{"compound": "AlZnPd", "space_group": "No. 216", "method": "rSCAN", "computed band gap [eV]": 0.0}
{"compound": "Al₂Ga₃As₂Sb₃", "space_group": "No. 44", "system": "[001], [010] shear strain component = +1.8%", "method": "DFT (PBEsol)", "computed band gap [eV]": 0.3}
{"compound": "Mg₃HgS₃Se", "space_group": "No. 156", "method": "HSE06@PBE", "computed band gap [eV]": 1.6}
{"compound": "zinc-blende SiGe", "space_group": "No. 216", "method": "DFT-LDA", "computed band gap [eV]": 0.4, "experimental value": "Si0.5Ge0.5 (alloy, amorphous): optical gap 1.43 eV (film, hydrogenated a-Si,Ge:H, about 50 at.% Ge, magnetron sputtered, Tauc plot)"}
{"compound": "YOCl", "space_group": "No. 129", "system": "fixed CeOCl cell", "method": "HSE06 hybrid DFT", "computed band gap [eV]": 6.2}
{"compound": "TaPb₂ScO₆", "space_group": "No. 38", "method": "DFT (PBEsol)", "computed band gap [eV]": 2.8}
{"compound": "Co2PtNi", "space_group": "P4/mmm", "method": "DFT-LDA", "computed band gap [eV]": 0.0}
{"compound": "RuWP₂Cl₂", "space_group": "No. 187", "method": "r2SCAN meta-GGA", "computed band gap [eV]": 0.0}
{"compound": "Ga₄P₂AsSb", "space_group": "No. 82", "system": "(110) biaxial strain, ε = +1.6%", "method": "HSE06@PBE", "computed band gap [eV]": 1.2}
{"compound": "MgCrPBr", "space_group": "Pmm2", "method": "LDA (VWN)", "computed band gap [eV]": 0.0}
{"compound": "CsGeI₂Br", "space_group": "No. 47", "system": "at a pressure of 1 GPa", "method": "HSEsol", "computed band gap [eV]": 2.0}
{"compound": "NaK₃Te₂O₈", "space_group": "No. 164", "method": "HSE06@PBE", "computed band gap [eV]": 4.5}